DFT results

With PET-OMat-S (machine-learned potential), we obtain for TlVBr6 (F-43m) an atomic volume of 35 Å³/atom.